Computed values

a-InGaZnO₄ (cooling rate 3 K/ps), 14 O atoms (those within 4 Å of the defect) at an O vacancy holding one H (charge -1; as H on metal; the missing O was bonded to 3 Ga; nearest metals Ga at 1.7 Å, Ga at 2.0 Å, Ga at 2.2 Å, Ga at 3.0 Å and Zn at 3.3 Å) by DFT-r2SCAN (remark: not checked against measurements; a learned potential made the glass; metals trap two of the electrons, and in HSE06 such forms are almost never as stable as charge +1; without the cell's charged background, about 0.2 eV higher per unit of positive charge) => mean initial-state O 1s binding-energy shift (relative to the same atoms without the defect) -0.09 eV
amorphous gallium zinc oxide with an atomic Ga:Zn ratio of 1:2, 11 non-hydroxyl O atoms (those within 4 Å of the defect) at interstitial H (charge +1; as a hydroxyl; nearest metals Ga at 2.2 Å, Ga at 2.4 Å, Zn at 2.5 Å, Zn at 2.7 Å and Zn at 2.9 Å) by DFT-r2SCAN (remark: not checked against measurements; a learned potential made the glass; without the cell's charged background, about 0.2 eV higher per unit of positive charge) => mean initial-state O 1s binding-energy shift (relative to the same atoms without the defect) 0.20 eV
amorphous Ga2O3, 15 non-hydroxyl O atoms (those within 4 Å of the defect) at interstitial H (charge +1; as a hydroxyl; nearest metals Ga at 2.3 Å, Ga at 2.6 Å, Ga at 2.7 Å, Ga at 2.7 Å and Ga at 2.9 Å) by DFT-r2SCAN (remark: not checked against measurements; a learned potential made the glass; without the cell's charged background, about 0.2 eV higher per unit of positive charge) => mean initial-state O 1s binding-energy shift (relative to the same atoms without the defect) 0.17 eV
amorphous 2:1:1 indium-gallium-zinc oxide, 13 O atoms (those within 4 Å of the defect) at an O vacancy (charge +2; the missing O was bonded to 1 In and 2 Ga; nearest metals Ga at 1.7 Å, Ga at 2.2 Å, In at 2.3 Å, Zn at 3.1 Å and In at 3.3 Å) by DFT-r2SCAN (remark: not checked against measurements; a learned potential made the glass; includes a lasting rearrangement of the glass; without the cell's charged background, about 0.2 eV higher per unit of positive charge) => mean initial-state O 1s binding-energy shift (relative to the same atoms without the defect) 0.24 eV